{"compound": "monoclinic W2Te2SeS", "space_group": "P21", "method": "r²SCAN+rVV10", "bulk modulus [GPa]": 46}
{"compound": "triclinic Zr32N43", "space_group": "P-1", "method": "DFT-r2SCAN", "bulk modulus [GPa]": 189}
{"compound": "LiTlMgZnS4", "space_group": "I-4", "method": "r²SCAN+rVV10", "bulk modulus [GPa]": 53}
{"compound": "K6Ba6In5AlP12", "space_group": "P2/c", "method": "r²SCAN+rVV10", "bulk modulus [GPa]": 35}
{"compound": "monoclinic Al6ZnOs4Si", "space_group": "P2", "method": "DFT-r2SCAN", "bulk modulus [GPa]": 211}
{"compound": "cubic Ge15P8Te3Se", "space_group": "Pm-3n", "method": "r²SCAN+rVV10", "bulk modulus [GPa]": 84}
{"compound": "Ag6Mn5AuF36", "space_group": "P-1", "method": "r²SCAN+U", "bulk modulus [GPa]": 31}
{"compound": "chalcopyrite SnZnP2", "space_group": "I-42d", "experimental value": "bulk modulus = 69.4 GPa (chalcopyrite, 298 K)", "method": "r²SCAN+rVV10", "bulk modulus [GPa]": 76}
{"compound": "Ta4Ni2Pt3", "space_group": "Imm2", "method": "DFT-r2SCAN", "bulk modulus [GPa]": 251}
{"compound": "tetragonal BeZn4Cu4Li6Si5S20", "space_group": "I-4", "method": "DFT-r2SCAN", "bulk modulus [GPa]": 64}
{"compound": "hexagonal Sc2B3C3", "space_group": "P63/mcm", "method": "DFT-r2SCAN", "bulk modulus [GPa]": 214}
{"compound": "monoclinic IrAl2Cu3O6", "space_group": "C2/m", "method": "r²SCAN+U", "bulk modulus [GPa]": 186}
{"compound": "Ca4SiN4", "space_group": "P-1", "method": "DFT-r2SCAN", "bulk modulus [GPa]": 100}
{"compound": "Mg5In4Ga2O8(PO4)4", "space_group": "C2/m", "method": "r²SCAN+rVV10", "bulk modulus [GPa]": 145}
{"compound": "Zr2TaC2", "space_group": "C2/c", "method": "DFT-r2SCAN", "bulk modulus [GPa]": 190}
{"compound": "monoclinic WSb2O6", "space_group": "Pc", "method": "DFT-r2SCAN", "bulk modulus [GPa]": 54}